Simulation summary

Compound, Space group, Case, Functional, Remark, Result
diffusion of Al along the fcc Rh Σ5 (310)[001] symmetric tilt GB, -, -, DFT-r2SCAN, this method missed its lab check, energy of the substitutional Al above the most stable state of Al there 0.00 eV; energy of the pair of substitutional Al and a vacancy on Rh sites above the most stable state of Al there 1.30 eV; energy of the Al interstitial or interstitialcy above the most stable state of Al there 0.57 eV
the aqueous cleavage of the Si-O bond of Si(NH2)(OH)2-OSiH3 (a cluster model of silicon oxynitride) by F⁻ with NH4⁺, -, "3 further explicit waters, etchant at 1 mol/L, its parts already together, associative path", ωB97M-V/SMD//B3LYP-D4, this method missed its lab check, "Gibbs energy barrier at 25 °C (largest rise from the reactants or any minimum reached first) 56.8 kJ/mol; log10 of the Eyring rate per bond in s⁻¹ (25 °C, 1 mol/L of preassociated etchant) 2.8"
amorphous GaZnO_x (Ga/Zn = 1/5), -, "O atom (bonded to 4 Zn; 3.18 Å from the defect) at an O vacancy (charge 0; the missing O was bonded to 1 Ga and 2 Zn; nearest metals Zn at 1.6 Å, Zn at 1.6 Å, Ga at 2.4 Å, Zn at 2.7 Å and Zn at 2.8 Å)", LAK on r²SCAN geometries, "such values missed their lab check; a learned potential made the glass; the sign means little, as η is near 1", quadrupole coupling C_Q of ¹⁷O 2.35 MHz
corundum (aluminum(III) oxide), -, "defect pair of a vacancy on the Al sublattice and C substituting for Al, charge +2, C1 but nearly C3 symmetry, local vibrational mode: the highest of 3", DFT-r2SCAN, the ground state's spin is unsure, "share of the mode's kinetic energy (on the defect's C) 0.74; share of the mode's kinetic energy (on an O 1.29 Å from the defect's C, the highest in share of 3 such) 0.16; share of the mode's kinetic energy (on an O 1.29 Å from the defect's C, the 2nd highest in share of 3 such) 0.06; share of the mode's kinetic energy (on an O 1.29 Å from the defect's C, the 3rd highest in share of 3 such) 0.03; angle of the motion from the c axis (for the defect's C) 90 degrees"
Ir(CH2CHCH)(CO)3* fragmentation step giving Ir(CO)3* + CH2CHCH* on an Ir(100) slab, -, -, rev-vdW-DF2, -, Ir-C distance in the transition state (breaking bond) 2.59 Å; magnitude of the transition state's imaginary frequency (rigid slab) 185 cm-1; net Bader charge on the adsorbate in the transition state -0.42 e; zero-point correction to the forward barrier -0.01 eV
gaseous Ru(OC6H5)(cyclo[CHCHCHCHN]), -, -, ωB97X-D3(BJ), -, dipole moment 1.27 D
aqueous reaction [Ge(OH)5]⁻ + C4H6O5 → [Ge(C4H4O5)(OH)3]⁻ + 2 H2O, -, "ligand, in any protonation state: L-malate", PBE0-D3(BJ)/SMD//B3LYP-D4 with 12 explicit outer waters, "not checked against measurements, and ωB97M-V/SMD's mean absolute error on binding constants is 2.5 log units", log10 of the equilibrium constant at 25 °C 8.6
monoclinic hafnium(IV) oxide, P21/c, "defect pair of a vacancy on the O sublattice and Sc substituting for Hf, charge 0, spin 1/2, on the O site with 3 Hf at a mean 2.08 Å, about C1 symmetry, nucleus: O with 3 Hf at 2.04 to 2.16 Å, 3.73 Å from the atom with the most spin", PBEsol on HSE06 geometries, -, isotropic ¹⁷O hyperfine coupling a -7.45 MHz; axial ¹⁷O hyperfine coupling b (A∥ = a + 2b) -1.19 MHz; quadrupole coupling eQVzz/h of ¹⁷O 0.89 MHz; net spin on the atom (in its Voronoi cell) 0.033 electrons
titanium-doped InAs (F-43m) with a dopant concentration of 5.6×10²⁰ atoms/cm³ (3.12% of the indium replaced), -, "periodic neutral dopants, r2SCAN+rVV10 lattice of the undoped material, dopant site symmetry -42m, SOC not included", DFT-r2SCAN, "not checked against measurements; another form is close in energy, and other methods may prefer it", shift of the valence band edge on doping (aligned at the host's cores) -0.099 eV; spectral weight kept by the valence band edge 89 %; share of the valence band edge on Ti 4.0 %; spin splitting of the valence band edge (minority minus majority) 0.014 eV; shift of the conduction band edge on doping (aligned at the host's cores) 0.097 eV; spectral weight kept by the conduction band edge 96 %
a free-standing (110) film of 6 cation layers cut from rutile (P42/mnm) GeO2, -, "2×1 cell, bare, doped with 1 Hf for Ge per 36 Å² cell, dopants in the second cation layer", LDA on r²SCAN+rVV10 geometries, the same calculation in r2SCAN+rVV10 missed its lab check, segregation energy from the film's middle (negative if favorable) -0.160 eV per Hf
copper, Fm-3m, "Ga solute atom at the (100) surface, Ga incorporated in the step-edge row by replacing one Cu, Ga–Ga spacing 7.6 Å along the step, steps running along [011] between 11.4 Å terraces on non-reconstructed vicinal (9 -1 1)", DFT-PBEsol, converged only to about 0.04 eV, change in the work function from the clean surface's 0.02 eV
amorphous GaZnO_x (Ga/Zn = 1/1), -, "O atom (bonded to 4 Zn at 1.95 to 2.04 Å), pristine, quenched model 7", LAK on r²SCAN geometries, such values missed their lab check; a learned potential made the glass, quadrupole coupling C_Q of ¹⁷O -2.73 MHz